| formula | symmetry | system | theory | remark | result |
|---|---|---|---|---|---|
| SnHfS₂Se₂ | No. 12 | ultrathin sheet, 2 layers | PBE+D3(BJ) | - | WF 5.89 eV |
| ordered Sc₀.₅Al₀.₅N(112̄0) surface | No. 166 | 6.1 Å film | BLYP | doubtful: it includes the strain energy of another functional's geometry | surface energy 2.16 J/m² |
| corundum-type indium oxide(0001) surface | - | 4.9 Å film | r2SCAN | doubtful: it includes the strain energy of another functional's geometry | surface energy 1.40 J/m² |
| HFeSe₂ | No. 62 | - | SevenNet-0 (machine-learned potential) | - | Voigt–Reuss–Hill shear modulus 20.50 GPa; Hill Young's modulus E_H 54.52 GPa; VRH Poisson's ratio 0.330; longitudinal wave speed c_L in a polycrystal 3.758 km/s; transverse wave speed c_T in a polycrystalline solid 1.893 km/s; elastic Debye temperature θ_D 253.0 K |
| CdCl2-type manganese(II) chloride | - | ultrathin sheet, 2 layers | rev-vdW-DF2 | not the ground state | average nearest-neighbour interatomic distance 2.530 Å; vertical height h between the lowest and highest atoms 8.643 Å; mean interlayer distance 5.849 Å |
| NbLaPb₂S₂O₄ | No. 25 | - | PBEsol | - | theoretical band-gap energy 1.33 eV |
| PbO | - | Al substituting for Pb in a sheet, 25% Al | r2SCAN | doubtful | VBM depth below vacuum 2.72 eV |
| ordered Ga₀.₇₅Al₀.₂₅N(010) surface | No. 8 | 4.7 Å film | LDA | - | electron affinity (EA) 4.25 eV |
| Ni3IrGe2Si2 | I4mm | neutral Ni-on-Ir antisite, 32-atom cell, from the pure elements | PET-OMat-S (machine-learned potential) | - | ΔE_f 0.25 eV |
| W₆MoN₇ (tungsten molybdenum nitride) | No. 187 | - | PET-MAD-S 1.6 (machine-learned potential) | - | Voigt–Reuss–Hill shear modulus 128.3 GPa; Hill Young's modulus E_H 341.6 GPa; elastic constant C11 535.9 GPa; elastic constant C12 204.6 GPa; elastic constant C13 239.5 GPa; elastic constant C33 614.8 GPa |
| SrCaN (strontium calcium nitride) | No. 10 | (110) surface plane, 9.5 Å film | AM05 | doubtful: it includes the strain energy of another functional's geometry | surface energy 0.71 J/m² |
| wolframite-type scandium tantalate | - | - | HSE06 | - | theoretical band-gap energy 5.75 eV |